[SevenNet-l3i5 (machine-learned potential)] tetragonal ordered Sr₀.₅Ca₀.₅CuS₂ [P4/mmm]: wavenumber of the lowest-lying optical phonon at the Brillouin zone centre (negative if imaginary) = 62.74 cm^-1
[PET-OMat-S (machine-learned potential)] monoclinic FeReB₈ [C2/m]: wavenumber of the lowest-lying optical phonon at the Brillouin zone centre (negative if imaginary) = 174.2 cm^-1
[LDA] trigonal Cd₃S₂Te [P3m1], -3% equibiaxial strain in (0001), other strain components zero: wavenumber of the lowest-lying optical phonon at the Brillouin zone centre (negative if imaginary) = 21.77 cm^-1
[PBEsol] tetragonal InLi₂PTe [P4/mmm]: wavenumber of the lowest-lying optical phonon at the Brillouin zone centre (negative if imaginary) = -41.78 cm^-1
[rigid-ion Morse (force field)] tetragonal SnTiSr₂O₆ [I4/m] (remark: doubtful: this method may have relaxed the cell to another structure than the given one): wavenumber of the lowest-lying optical phonon at the Brillouin zone centre (negative if imaginary) = 26.69 cm^-1
[MACE-MPA-0 (machine-learned potential)] Li3Br2I [I4/mmm]: wavenumber of the lowest-lying optical phonon at the Brillouin zone centre (negative if imaginary) = -60.82 cm^-1
[r2SCAN] PbI2, sheet: wavenumber of the lowest-lying optical phonon at the Brillouin zone centre (negative if imaginary) = 57.76 cm^-1
[CHGNet 0.3.0 (machine-learned potential)] trigonal In₂NAs [P3m1] (remark: doubtful: it relaxed to a cell whose proportions differ from the given one's by over 8%): wavenumber of the lowest-lying optical phonon at the Brillouin zone centre (negative if imaginary) = 27.17 cm^-1
[PET-OMat-S (machine-learned potential)] trigonal MoTiC [P3m1]: wavenumber of the lowest-lying optical phonon at the Brillouin zone centre (negative if imaginary) = 194.0 cm^-1
[MACE-MPA-0 (machine-learned potential)] orthorhombic Cu₂NiRu [Pmm2]: wavenumber of the lowest-lying optical phonon at the Brillouin zone centre (negative if imaginary) = 101.9 cm^-1
[PBE] cubic PbSnBa₂O₆ [Fm-3m] (remark: doubtful): wavenumber of the lowest-lying optical phonon at the Brillouin zone centre (negative if imaginary) = -133.4 cm^-1
[SevenNet-l3i5 (machine-learned potential)] trigonal NbTaVC₃ [P3m1]: wavenumber of the lowest-lying optical phonon at the Brillouin zone centre (negative if imaginary) = 93.87 cm^-1
[PBE] tetragonal SnPbCs₂I₆ [P4/mmm]: wavenumber of the lowest-lying optical phonon at the Brillouin zone centre (negative if imaginary) = -58.31 cm^-1
[r2SCAN] rhombohedral RbAsF₆ [R-3] (remark: doubtful: two programs disagree under PBEsol): wavenumber of the lowest-lying optical phonon at the Brillouin zone centre (negative if imaginary) = 66.45 cm^-1
[PBEsol] hexagonal PtSrSb [P-6m2]: wavenumber of the lowest-lying optical phonon at the Brillouin zone centre (negative if imaginary) = 74.71 cm^-1
[PBEsol+D3(BJ)] InAlSb2 [P-4m2]: wavenumber of the lowest-lying optical phonon at the Brillouin zone centre (negative if imaginary) = 42.56 cm^-1
[PBE+D3(BJ)] cubic BiLi₃, -0.75% uniaxial strain parallel to [111]: wavenumber of the lowest-lying optical phonon at the Brillouin zone centre (negative if imaginary) = 193.6 cm^-1
[PBEsol] rhombohedral AlSc₃O₆ [R3]: wavenumber of the lowest-lying optical phonon at the Brillouin zone centre (negative if imaginary) = 216.6 cm^-1
[PET-OMat-S (machine-learned potential)] orthorhombic Al₄CuNi [Cmmm]: wavenumber of the lowest-lying optical phonon at the Brillouin zone centre (negative if imaginary) = -115.1 cm^-1
[MACE-MPA-0 (machine-learned potential)] TaPO [P21/c] (remark: doubtful: it relaxed to a cell whose proportions differ from the given one's by over 8%): wavenumber of the lowest-lying optical phonon at the Brillouin zone centre (negative if imaginary) = 33.34 cm^-1
[GFN1-xTB (tight binding)] orthorhombic AlGa₂As₃ [Imm2]: wavenumber of the lowest-lying optical phonon at the Brillouin zone centre (negative if imaginary) = 60.42 cm^-1
[PW91] orthorhombic IrTiO₄ [Cmmm]: wavenumber of the lowest-lying optical phonon at the Brillouin zone centre (negative if imaginary) = -89.32 cm^-1
[PBE] orthorhombic ordered Hf₀.₅Ti₀.₅N [Pmmn], (001) plane strained biaxially by -1%: wavenumber of the lowest-lying optical phonon at the Brillouin zone centre (negative if imaginary) = 123.1 cm^-1
[PBEsol] trigonal Mo₃Ti₃C₂N₄ [P-3m1]: wavenumber of the lowest-lying optical phonon at the Brillouin zone centre (negative if imaginary) = 81.26 cm^-1